First-principles data

Q: What does r²SCAN give for AcH2 (Fm-3m)?
A: The absorption of a small sphere in water (400 to 700 nm) is 27 μm²/μm³ and the absorption of a small sphere in water (700 to 1350 nm) is 22 μm²/μm³.

Task: estimate the r²SCAN result for Ag1 Au1 Ga1 Sc1 (#216).
Answer: absorption of a small sphere in water (400 to 700 nm) 21 μm²/μm³ and absorption of a small sphere in water (700 to 1350 nm) 3.3 μm²/μm³

Q: What does r²SCAN give for Hf2 In4 Y1 (#139)?
A: The absorption of a small sphere in water (400 to 700 nm) is 14 μm²/μm³ and the absorption of a small sphere in water (700 to 1350 nm) is 6.4 μm²/μm³.

Q: What does r²SCAN give for ScZrFeIr (F-43m)?
A: The absorption of a small sphere in water (400 to 700 nm) is 12 μm²/μm³ and the absorption of a small sphere in water (700 to 1350 nm) is 5.3 μm²/μm³.

Task: estimate the r²SCAN result for Al1 Sn2 Y2 (#71).
Answer: absorption of a small sphere in water (400 to 700 nm) 14 μm²/μm³ and absorption of a small sphere in water (700 to 1350 nm) 5.1 μm²/μm³

Task: estimate the r²SCAN result for Au1 Ca2 Pt3 Si4 (#115).
Answer: absorption of a small sphere in water (400 to 700 nm) 29 μm²/μm³ and absorption of a small sphere in water (700 to 1350 nm) 4.6 μm²/μm³

Q: What does r²SCAN give for Au1 Co1 Pd1 (#129)?
A: The absorption of a small sphere in water (400 to 700 nm) is 19 μm²/μm³ and the absorption of a small sphere in water (700 to 1350 nm) is 3.7 μm²/μm³.

Task: estimate the r²SCAN result for PdAuGe2 (P-3m1).
Answer: absorption of a small sphere in water (400 to 700 nm) 17 μm²/μm³ and absorption of a small sphere in water (700 to 1350 nm) 3.5 μm²/μm³

Task: estimate the r²SCAN result for Ag8 In1 Mg2 (#44).
Answer: absorption of a small sphere in water (400 to 700 nm) 24 μm²/μm³ and absorption of a small sphere in water (700 to 1350 nm) 1.6 μm²/μm³

Task: estimate the r²SCAN result for Mo6AlSi (Pm-3).
Answer: absorption of a small sphere in water (400 to 700 nm) 9.0 μm²/μm³ and absorption of a small sphere in water (700 to 1350 nm) 3.6 μm²/μm³

Q: What does r²SCAN give for Y6As5F (C2/m)?
A: The absorption of a small sphere in water (400 to 700 nm) is 11 μm²/μm³ and the absorption of a small sphere in water (700 to 1350 nm) is 14 μm²/μm³.

Task: estimate the r²SCAN result for HfZrRh (I4mm).
Answer: absorption of a small sphere in water (400 to 700 nm) 13 μm²/μm³ and absorption of a small sphere in water (700 to 1350 nm) 5.2 μm²/μm³

Task: estimate the r²SCAN result for Pd2 Pt1 Ru1 (#99).
Answer: absorption of a small sphere in water (400 to 700 nm) 8.7 μm²/μm³ and absorption of a small sphere in water (700 to 1350 nm) 1.7 μm²/μm³

Task: estimate the r²SCAN result for Ir1 Ni2 W1 (#59).
Answer: absorption of a small sphere in water (400 to 700 nm) 7.3 μm²/μm³ and absorption of a small sphere in water (700 to 1350 nm) 3.2 μm²/μm³

Q: What does r²SCAN give for ordered Hf0.5Zr0.5Pd3 (#194)?
A: The absorption of a small sphere in water (400 to 700 nm) is 6.9 μm²/μm³ and the absorption of a small sphere in water (700 to 1350 nm) is 2.1 μm²/μm³.

Task: estimate the r²SCAN result for C2 Ti3 (#70).
Answer: absorption of a small sphere in water (400 to 700 nm) 14 μm²/μm³ and absorption of a small sphere in water (700 to 1350 nm) 5.9 μm²/μm³

Q: What does r²SCAN give for ordered Sr2Mg0.5Zn0.5 (#123)?
A: The absorption of a small sphere in water (400 to 700 nm) is 51 μm²/μm³ and the absorption of a small sphere in water (700 to 1350 nm) is 6.8 μm²/μm³.

Task: estimate the r²SCAN result for Ba1 Sn3 Zn3 (#166).
Answer: absorption of a small sphere in water (400 to 700 nm) 9.9 μm²/μm³ and absorption of a small sphere in water (700 to 1350 nm) 3.9 μm²/μm³

Q: What does r²SCAN give for Sr2LaAu2 (P4/mbm)?
A: The absorption of a small sphere in water (400 to 700 nm) is 40 μm²/μm³ and the absorption of a small sphere in water (700 to 1350 nm) is 6.4 μm²/μm³.

Q: What does r²SCAN give for NiPdPtIn (F-43m)?
A: The absorption of a small sphere in water (400 to 700 nm) is 19 μm²/μm³ and the absorption of a small sphere in water (700 to 1350 nm) is 5.5 μm²/μm³.

Q: What does r²SCAN give for La2Pd6Si (P-3m1)?
A: The absorption of a small sphere in water (400 to 700 nm) is 15 μm²/μm³ and the absorption of a small sphere in water (700 to 1350 nm) is 5.7 μm²/μm³.

Task: estimate the r²SCAN result for Ga12 Ru1 Y4 (#229).
Answer: absorption of a small sphere in water (400 to 700 nm) 14 μm²/μm³ and absorption of a small sphere in water (700 to 1350 nm) 4.3 μm²/μm³

Q: What does r²SCAN give for Ag2 Mg6 Y1 (#123)?
A: The absorption of a small sphere in water (400 to 700 nm) is 10 μm²/μm³ and the absorption of a small sphere in water (700 to 1350 nm) is 3.1 μm²/μm³.

Task: estimate the r²SCAN result for RhPdCuSb (F-43m).
Answer: absorption of a small sphere in water (400 to 700 nm) 22 μm²/μm³ and absorption of a small sphere in water (700 to 1350 nm) 8.8 μm²/μm³

Q: What does r²SCAN give for Pb1 Ta1 Ti2 (#123)?
A: The absorption of a small sphere in water (400 to 700 nm) is 11 μm²/μm³ and the absorption of a small sphere in water (700 to 1350 nm) is 4.4 μm²/μm³.

Task: estimate the r²SCAN result for Ni6Be5B (Cmmm).
Answer: absorption of a small sphere in water (400 to 700 nm) 21 μm²/μm³ and absorption of a small sphere in water (700 to 1350 nm) 6.2 μm²/μm³

Task: estimate the r²SCAN result for Ag1 Pd1 Pt2 (#166).
Answer: absorption of a small sphere in water (400 to 700 nm) 16 μm²/μm³ and absorption of a small sphere in water (700 to 1350 nm) 3.0 μm²/μm³

Task: estimate the r²SCAN result for Co9 Si4 Tb1 (#140).
Answer: absorption of a small sphere in water (400 to 700 nm) 17 μm²/μm³ and absorption of a small sphere in water (700 to 1350 nm) 5.0 μm²/μm³

Task: estimate the r²SCAN result for Mg1 Rh1 Sr1 Zn2 (#123).
Answer: absorption of a small sphere in water (400 to 700 nm) 20 μm²/μm³ and absorption of a small sphere in water (700 to 1350 nm) 14 μm²/μm³

Q: What does r²SCAN give for In1 Sn3 Sr4 (#25)?
A: The absorption of a small sphere in water (400 to 700 nm) is 13 μm²/μm³ and the absorption of a small sphere in water (700 to 1350 nm) is 5.2 μm²/μm³.

Q: What does r²SCAN+rVV10 give for Cm2SiI2 (#164)?
A: The absorption of a small sphere in water (400 to 700 nm) is 11 μm²/μm³ and the absorption of a small sphere in water (700 to 1350 nm) is 7.4 μm²/μm³.

Q: What does r²SCAN+rVV10 give for MgZrBi2 (P4/mmm)?
A: The absorption of a small sphere in water (400 to 700 nm) is 15 μm²/μm³ and the absorption of a small sphere in water (700 to 1350 nm) is 5.2 μm²/μm³.